DFT results

According to r²SCAN+rVV10, a short-circuited metal-insulator-metal stack (metal: Mo(110), insulator: wurtzite Al0.67Sc0.33N(0001)) (8 cation planes thick, ordered alloy with zigzag chains of the rarer cation, bcc Mo strained to fit the film, abrupt single-domain model, with 1/3 H added for each outermost cation at its top interface, polarized toward the top interface, at the interface that the polarization points toward) (remark: not checked against measurements) has a largest outward offset of the film's N from its terminal cation layer of -0.38 angstrom.